Within r2SCAN, NiPt (Pmmn) is found to have a C44 of 81.4 GPa, a C55 of 50.8 GPa and a C66 of 108 GPa.

Ru3Ti2Sb2 (#160) was studied in r2SCAN, where its C11 equals 329 GPa, its C12 equals 133 GPa, its C13 equals 126 GPa, its C33 equals 313 GPa, its C44 equals 86.3 GPa and its C14 equals 3.3 GPa.

Within r2SCAN, RhNi2Sc8 (#12) is found to have a C11 of 121 GPa, a C12 of 59.2 GPa, a C13 of 63.6 GPa, a C22 of 130 GPa, a C23 of 60.3 GPa and a C33 of 130 GPa.

Within r2SCAN+rVV10, GeSe2F5 (#12) is found to have a C46 of 16.4 GPa.